First-principles data

Compound, Case, Method, Remark, Result
F-decorated O vacancy near the interface of amorphous HfO₂ on amorphous InGaZnO₄, 0.0 Å into the a-HfO₂ from interface 1, r2SCAN, one site in one model; includes a wider rearrangement of the stack; a lower structure may be missing; not checked against measurements, "dissociation energy for release of a free F atom, E_F = E_VBM of a-InGaZnO₄ 2.99 eV; binding energy of F relative to a free F atom (positive if bound), Fermi level at midgap of amorphous InGaZnO₄ 3.75 eV; dissociation energy for release of a free F atom, E_F = E_CBM of a-InGaZnO₄ 4.50 eV"
F-decorated O vacancy near the interface of amorphous SiO₂ on amorphous InGaZnO₄, 2.2 Å into the a-InGaZnO₄ from interface 2, HSE06, one site in one model; not checked against measurements, "binding energy with respect to atomic F (positive = exothermic binding), q = +1 → +1 5.50 eV"
F-decorated O vacancy near the interface of amorphous Al₂O₃ on amorphous InGaZnO₄, 2.4 Å into the a-InGaZnO₄ from interface 1, r2SCAN, one site in one model; a nearby site is lower; a lower state of another sort isn't counted; a lower structure may be missing; not checked against measurements, "dissociation energy for release of a free F atom, E_F = E_VBM of a-InGaZnO₄ 4.16 eV; binding energy of F relative to a free F atom (positive if bound), Fermi level at midgap of amorphous InGaZnO₄ 4.91 eV; dissociation energy for release of a free F atom, E_F = E_CBM of a-InGaZnO₄ 5.67 eV"
an O vacancy with added F near the interface of amorphous HfO2 on amorphous InGa3Zn2O8, 2.5 Å into the amorphous InGa3Zn2O8 from interface 1, r2SCAN, one site in one model; not checked against measurements, "binding energy with respect to atomic F (positive = exothermic binding), q = +1 → +1 5.61 eV"
a Si dangling bond (backed by two O and one Ge) with added F near the interface of SiO2 on Ge(001), 1.1 Å into the amorphous SiO2 from interface 2, r2SCAN, "one site in one model; a nearby site is lower; a lower state of another sort isn't counted; the site was built around H, so may be tight; a lower structure may be missing; not checked against measurements", "binding energy with respect to atomic F (positive = exothermic binding), q = 0 → 0 6.56 eV"
F-decorated O vacancy near the interface of amorphous HfO₂ on amorphous InGaZn₄O₇, 1.8 Å into the a-HfO₂ from interface 1, HSE06, one site in one model; the defect moves or rebonds away from this site; a lower structure may be missing; not checked against measurements, "dissociation energy for release of a free F atom, E_F = E_VBM of a-InGaZn₄O₇ 1.48 eV; binding energy of F relative to a free F atom (positive if bound), Fermi level at midgap of amorphous InGaZn₄O₇ 2.72 eV; dissociation energy for release of a free F atom, E_F = E_CBM of a-InGaZn₄O₇ 3.95 eV"
Si dangling bond (backed by two O and one Si) with added F near the interface of SiO2 on Si0.75Ge0.25(110) strained to Si, 1.4 Å into the a-SiO₂ from interface 1, HSE06, "one site in one model; the site was built around H, so may be tight; a lower structure may be missing; not checked against measurements", "binding energy with respect to atomic F (positive = exothermic binding), q = 0 → 0 6.52 eV; F binding energy E_b (free-atom reference, E_F at the Si₀.₇₅Ge₀.₂₅ VBM, positive = bound) 6.17 eV; E_b vs. free F atom (E_F = E_v + E_g/2 in Si₀.₇₅Ge₀.₂₅, > 0 if bound) 6.52 eV; F binding energy relative to the gas-phase atom (positive when bound, electron chemical potential at the Si₀.₇₅Ge₀.₂₅ CBM) 6.52 eV"
an O vacancy with added F near the interface of amorphous Al2O3 on amorphous InGaZn4O7, 2.2 Å into the amorphous InGaZn4O7 from interface 1, r2SCAN, one site in one model; a lower structure may be missing; not checked against measurements, "dissociation energy for release of a free F atom, E_F = E_VBM of a-InGaZn₄O₇ 5.00 eV; binding energy of F relative to a free F atom (positive if bound), Fermi level at midgap of amorphous InGaZn₄O₇ 5.66 eV"